formula & symmetry & case & functional & remark & ΔE$_{sub}$ [eV] \\
\hline
HfZrB$_{4}$ & P6/mmm, no. 191 & Zr-site Ti (TiZr), site fraction 1/4 & r2SCAN+D3(BJ)-ATM & - & 0.23 \\
YAuOSe & Cmme, no. 67 & O-site H (HO), site fraction 1/8 & PBEsol & - & 4.70 \\
YCuAl & P31m, no. 157 & Al-site Pb (PbAl), site fraction 1/9 & LDA & doubtful: it includes the strain energy of another functional's geometry & 0.32 \\
Fr$_{2}$Ga$_{3}$ & Fmmm, no. 69 & Ga-site Zn (ZnGa) (5-fold site), site fraction 1/18 & HSE06 & doubtful: it includes the strain energy of another functional's geometry & 0.42 \\
TiCu8 & I4/mmm & Mn substituting for Cu (next to 10 Cu and 2 Ti), 1 in 24 & MACE-MPA-0 (machine-learned potential) & - & 0.24 \\
SrIr$_{2}$Ge$_{2}$ & I4/mmm, no. 139 & Ir-site Ru (RuIr), site fraction 1/10 & PET-OMAD-S (machine-learned potential) & - & 0.23 \\
BaOsF$_{6}$ & R-3m, no. 166 & Ba-site Ca (CaBa), site fraction 1/4 & PBEsol & - & 1.23 \\
NbS & P3m1, no. 156 & Nb-site Na (NaNb), site fraction 1/18 & SevenNet-0 (machine-learned potential) & - & -0.06 \\
Y$_{3}$Sc$_{2}$In$_{3}$N$_{8}$ & Cm, no. 8 & Sc-site Zr (ZrSc) (site 2 of 2), site fraction 1/4 & LDA & doubtful: it includes the strain energy of another functional's geometry & 0.01 \\
Ti$_{4}$Co$_{7}$Ge$_{6}$ & Im-3m, no. 229 & Ge-site Zn (ZnGe), site fraction 1/12 & PBEsol & - & 0.97 \\
Ru$_{2}$Al$_{3}$ & I4/mmm, no. 139 & Ru-site Ag (AgRu), site fraction 1/10 & r2SCAN & - & 1.77 \\
Ti$_{2}$WMoC$_{3}$ & P1, no. 1 & Ti-site Cr (CrTi) (site 2 of 2), site fraction 1/8 & r2SCAN+rVV10 & doubtful: it includes the strain energy of another functional's geometry & 2.66 \\
MgTe$_{2}$ & Pnnm, no. 58 & Te-site Se (SeTe), site fraction 1/32 & PBEsol & - & -0.33 \\
PtAuAgZn & P4mm, no. 99 & Pt-site Ni (NiPt), site fraction 1/8 & MACE-MPA-0 (machine-learned potential) & - & 0.69 \\
Li2UN2 & P-3m1 & P substituting for N, 1 in 18 & PBEsol+D4 & doubtful: it includes the strain energy of another functional's geometry & 2.03 \\
TiMoAl$_{4}$ & I-4m2, no. 119 & Mo-site Mn (MnMo), site fraction 1/4 & MACE-MPA-0 (machine-learned potential) & - & -0.19 \\
kesterite copper zinc germanium sulfide & I$\bar{4}$ & Au atom occupying a Zn lattice site (Au$_\text{Zn}$), 1 in 4 & PBEsol & - & 1.95 \\
Ag$_{2}$Cu$_{2}$TiS$_{4}$ & I-42m, no. 121 & Ti-site Al (AlTi), site fraction 1/4 & SevenNet-0 (machine-learned potential) & - & 1.93 \\
Fe3Co & C2/m & Cu substituting for Fe (site 2 of 3), 1 in 24 & r2SCAN & - & 0.88 \\
Hf$_{3}$CrAl$_{2}$C$_{2}$ & P3m1, no. 156 & C-site N (NC) (next to 3 Cr and 3 Hf), site fraction 1/8 & r2SCAN & - & -1.46 \\
Mg$_{3}$Nb$_{6}$O$_{11}$ & P-3m1, no. 164 & Mg-site Ca (CaMg) (4-fold site), site fraction 1/6 & r2SCAN+SOC & doubtful: it includes the strain energy of another functional's geometry & -0.35 \\
SrRu$_{2}$P$_{2}$ & I4/mmm, no. 139 & Ru-site Cu (CuRu), site fraction 1/10 & PBEsol & - & 1.54 \\
Sr$_{4}$Zn & Pm-3m, no. 221 & Zn-site Ga (GaZn), site fraction 1/8 & r2SCAN & - & -0.52 \\
FePt$_{3}$ & P4/mmm, no. 123 & Fe-site Nb (NbFe), site fraction 1/8 & r2SCAN & - & -1.93 \\